DFT results

wide model 2 of the a-Ti<sub>0.50</sub>Si<sub>0.50</sub>/Si interface with As_Si in plane 4 (site 1, 4 Si in the first shell) by r2SCAN (VASP, relaxed) -> energy change on segregation from the bulk -0.209 eV, shift in the Schottky barrier for electrons -0.181 eV, extra volume due to the impurity atom -0.717 Å^3
P-doped a-Ti<sub>0.50</sub>(Si,Ge)0.50 contact on Si<sub>0.5</sub>Ge<sub>0.5</sub> (sample 11, dopant on Si site 1 in the film, next to 2 Ge + 2 Si) by HSE06 + spin-orbit coupling -> energy change on segregation from the bulk -1.13 eV, shift in the Schottky barrier for electrons -0.162 eV
Se for Si in the film (site 14, with 5 Ti and 3 Si as neighbours) at a contact of amorphous Ti0.50Si0.50 on Si, wide sample 5 by PET-MAD (a learned potential, unrelaxed) -> energy change on segregation from the bulk -1.15 eV
Sn for Si in plane 2 (site 4, with 3 Ti and 3 Si as neighbours) at a contact of amorphous Ti0.50Si0.50 on Si, sample 16 by HSE06 + spin-orbit coupling -> energy change on segregation from the bulk -0.702 eV, shift in the Schottky barrier for electrons -0.0313 eV
S_Ge in plane 1 of a-Ti<sub>0.33</sub>(Si,Ge)0.67/Si<sub>0.5</sub>Ge<sub>0.5</sub> contact sample 1 (site 4, neighbours: 4 Ge) by PET-MAD (a learned potential, unrelaxed) -> energy change on segregation from the bulk -0.952 eV